DFT results

compound, symmetry, case, functional, remark, surface energy [J/m2]
Sr₃Au₂Sn₂(0 0 1), C2/m, 7.6 Å thick film, optB88-vdW, doubtful: it includes the strain energy of another functional's geometry, 0.73
GaSiO₃(112̄0), P3̄1m, 7.0 Å thick film, DFT-PBEsol, -, 1.22
BaAsF(0 0 1), Cmcm, 10.7 Å thick film, DFT-PBEsol, -, 0.46
Na₂Cu₂ZrS₄(0 1 0), C2/m, 7.4 Å thick film, DFT (r2SCAN), -, 0.71
MnAl3, P42/mnm, "(100) surface, 9.3 Å film", hybrid DFT (HSE06), doubtful: it includes the strain energy of another functional's geometry, 1.18
BaMgAg(0 0 1), Pnma, 17.9 Å thick film, TM, doubtful: it includes the strain energy of another functional's geometry, 0.71
Sc5CoNi4, P4/mmm, "(110) surface, 4.4 Å film", HISS, doubtful: it includes the strain energy of another functional's geometry, 1.56
Pd₃AuBi₆Sb₂(0001), R3̄, 11.9 Å thick film, DFT (r2SCAN), -, 0.78